Calculated properties

formula & space group & case & method & remark & result \\
\hline
Al1 Ga1 In1 Sc1 & Pmmm, No. 47 & - & SevenNet-l3i5 (machine-learned potential) & - & bulk modulus 67 GPa \\
O5 Sc2 Sr2 & C2/m, No. 12 & - & B1WC & - & calculated smallest direct gap 5.109 eV \\
As1 Ba1 Bi1 Ca1 O6 & R3, No. 146 & - & r2SCAN & - & hole mass (harmonic mean over directions) 1.259 m_e \\
CdCuZn2 & P4/mmm & on the lattice of AgCuZn2 & AM05 & doubtful & mean Fermi velocity 14.34 10⁵ m/s \\